Simulation summary

1. ordered ReSe0.5Te1.5 (space group P-1): r²SCAN+rVV10 lattice parameter a 6.949 Å, b 7.117 Å, lattice parameter c 7.159 Å
2. Pd2Ge (space group P31m): DFT-r2SCAN lattice parameter a 6.666 Å, lattice parameter c 3.520 Å
3. Ni2Co2Fe5Mn (space group P4mm): DFT-PBEsol (remark: doubtful) lattice parameter a 2.448 Å, lattice parameter c 17.53 Å
4. Mn3TaTi2 (space group P4/mmm): DFT-r2SCAN lattice parameter a 2.999 Å, lattice parameter c 8.961 Å, calculated density 9.098 g/cm3, avg. NN distance rNN 2.589 Å, smallest interatomic separation 2.577 Å